rhombohedral C4Cl3CoO4Ge (R3) by TASK -> calculated band gap 3.6 eV
monoclinic C5H4O3 (P2_1/c), 6 GPa by rVV10 -> hole mass (harmonic mean over directions) 3.378 m_e
orthorhombic AlAu2Pd3 (Cmmm), -1% (001) biaxial strain by PBEsol -> calculated band gap 0.0 eV
rhombohedral Pb2SrBr6 (R-3m), using the CaPb2Br6 cell parameters by HSE06 -> mean electron mass 0.43 electron masses
tetragonal CClN (I4mm), 1.5 GPa by MS2 -> mean electron mass 1.16 electron masses
hexagonal diamond Si by MS0 -> mean electron mass 0.29 electron masses [experimental value: Si (phase not stated): electron mass 0.19 m_e (lowest value of the anisotropic mass)]
monoclinic Sn3MgPb2S6 (C2/m) by HSE06 -> calculated band gap 0.8 eV
rhombohedral Nb2CSe2 (R-3m), -1% (0001) biaxial strain by LDA -> calculated band gap 0.0 eV
rhombohedral W4C3 (R-3m), using the V4C3 cell parameters by PBEsol -> elastic constant C33 958.9 GPa, elastic constant C44 325.8 GPa, Poisson's ratio (Hill average) 0.336, longitudinal speed of sound in a polycrystal 7.284 km/s, transverse speed of sound in a polycrystal 3.620 km/s, elastic Debye temperature 570.5 K
rhombohedral HfCo2NiO6 (R3), +2.4% (0001) biaxial strain by r2SCAN -> largest spin moment on one atom 2.809 μB, energy relative to the unstrained cell 12.36 meV/atom, mean in-plane stress, positive in tension 8.118 GPa
tetragonal Sn2Hg3Se5 (I4/mmm), using the Pb3Sn2Se5 cell parameters by r2SCAN -> calculated band gap 0.0 eV
TaFeNi2 (P4/mmm) by EAM (force field) -> bulk modulus 213 GPa
Ti3SnN (Cmcm) by HISS -> volume 15 Å³ per atom
RhCu2Al4 (Cmmm), -1% biaxial strain in the (001) plane by r2SCAN -> volume 14 Å³ per atom
monoclinic SnGeSTe (Pm), +1.5% [010] uniaxial strain by TM (remark: doubtful) -> mean electron mass 0.31 electron masses
cubic CrPbCs2Cl6 (Fm-3m), ferromagnetic by LDA -> net moment 0.4 μB per atom
trigonal Al2Sr2Te5 (P-3m1) by r2SCAN -> calculated band gap 0.6 eV
orthorhombic Ga2PtCe (Cmcm) by PBEsol -> density 10.68 g/cm³, mean distance to the nearest neighbour 2.698 Å, lattice constant a 4.472 Å, lattice constant b 10.05 Å, lattice constant c 6.568 Å, mean distance from the Ga site to its 12 nearest neighbours 3.001 Å
tetragonal PbMgSe2 (I-42d) by LDA -> elastic constant C44 1.80 GPa
cubic Y4C3 (I-43d) by PET-OMat-S (machine-learned potential) -> lowest optical phonon at the zone centre (negative if imaginary) -36.06 cm⁻¹
tetragonal Cd5SeTe4 (I-4) by Stillinger-Weber (force field) -> shear modulus (Hill average) 21.66 GPa, Young's modulus (Hill average) 55.94 GPa, elastic constant C11 70.40 GPa, elastic constant C12 30.23 GPa, elastic constant C13 33.30 GPa, elastic constant C33 67.49 GPa
PtWTe4 (R-3m) by r2SCAN+rVV10 -> volume 27 Å³ per atom
tetragonal Al5CuRu4 (P4/mmm) by rSCAN -> calculated band gap 0.0 eV
Y2ZnSi (P4/mmm), on the lattice of La2ZnSi by rVV10+U (remark: doubtful) -> density of states within about 0.2 eV of the Fermi level 0.577 states/eV per atom